First-principles data

1. C10H4Bi2S2 (P21/c): r²SCAN+SOC computed electronic band gap 0.00 eV
2. tetragonal Co₃Pd₅ (P4/mmm, tetragonal): r2SCAN meta-GGA electronic DOS in a window of about ±0.2 eV centered on the Fermi energy 0.784 states/eV per atom, spin polarisation of the electronic states near the Fermi level -64.14 %, highest spin moment of any atom 2.231 μ_B
3. trigonal Ca₃Nb₂TiO₉ (P-3m1, trigonal): MACE-MPA-0 (machine-learned potential) (remark: without LO-TO splitting) highest Γ-point phonon frequency 726 1/cm
4. Rh: DFT-LDA electronic DOS in a window of about ±0.2 eV centered on the Fermi energy 1.323 states/eV per atom, average electron speed at the Fermi level 6.080 10⁵ m/s
5. trigonal InSiO₃ (P-31m, trigonal): DFT (PBEsol) electron effective mass m* 0.31 m₀
6. monoclinic CuHg₂AlSe₄ (Cm, monoclinic): SG4 V/N 24.7 Å^3/atom
7. PtAgF4 (C2/m): DFT-LDA V/N 14.1 Å^3/atom
8. tetragonal Sc₅RhPd₄ (P4/mmm, tetragonal): DFT (PBEsol) formation energy per atom -0.91 eV/atom
9. rhombohedral ordered Ge₀.₅Si₀.₅C (R3m, rhombohedral), pressure: 4.5 GPa: r²SCAN+rVV10 ΔV/V_0 -4.835 %
10. tetragonal Ag₃In₂Sn₂ (I4mm, tetragonal), (001)-plane biaxial strain: +2%: PET-OMat-S (machine-learned potential) energy relative to the unstrained structure 1.990 meV/atom, ⟨σ_∥⟩ (tension positive) 0.616 GPa
11. tetragonal Hf₄CB (I4₁md, tetragonal): MS0 electronic DOS in a window of about ±0.4 eV centered on the Fermi energy 0.697 states/eV per atom
12. hexagonal TiPd₆Ge₆ (P6/mmm, hexagonal): HISS magnetization M 0.15 μB/atom
13. beta-Cu₂As₂O₇, ε = +1.6% along [001], all other strain components zero: DFT-LDA (remark: doubtful: the run may have ended in a false, metastable or unconverged electronic or spin state) magnetization M 0.00 μB/atom
14. orthorhombic ordered Cd₀.₇₅Hg₀.₂₅Te (Pmm2, orthorhombic): PET-OMat-S (machine-learned potential) V/N 36.5 Å^3/atom
15. orthorhombic NbSnS₄ (Pmmn, orthorhombic): DFT-LDA formation energy per atom -0.80 eV/atom
16. rhombohedral Y₅Sc₃As₂P₆ (R-3m, rhombohedral): PET-OMAD-S+D3(BJ) (machine-learned potential) V/N 20.2 Å^3/atom
17. monoclinic TaSn₂PtS₈ (P2/m, monoclinic), (001)-plane biaxial strain: +1%: DFT-LDA (remark: doubtful: the average over energy may be far from the value at the Fermi level itself, and can even change the other way) electronic DOS in a window of about ±0.4 eV centered on the Fermi energy 0.237 states/eV per atom
18. orthorhombic ordered Mg₀.₅Zn₀.₅VO₃ (Amm2, orthorhombic), spin-parallel state: DFT (PBEsol) magnetization M 0.20 μB/atom
19. triclinic C₁₆H₈N₂ (P-1, triclinic): HSE06+D3(BJ) (remark: doubtful: the cell isn't fully relaxed) electron effective mass m* 2.17 m₀
20. tetragonal HfSnO₄ (I-4m2, tetragonal): RPA@r²SCAN formation energy per atom -2.76 eV/atom
21. VPd5Te (P4/mmm): HSE06 hybrid DFT highest spin moment of any atom 1.991 μ_B
22. rhombohedral InMoN₂ (R-3m, rhombohedral): SCAN+rVV10 electronic DOS in a window of about ±0.2 eV centered on the Fermi energy 0.553 states/eV per atom, average electron speed at the Fermi level 4.064 10⁵ m/s
23. cubic Yb₃InC (Pm-3m, cubic): GAM (remark: 4f levels left out) computed electronic band gap 0.00 eV
24. monoclinic Tl₂PbSe₃ (C2/m, monoclinic): HSE06 hybrid DFT computed electronic band gap 0.00 eV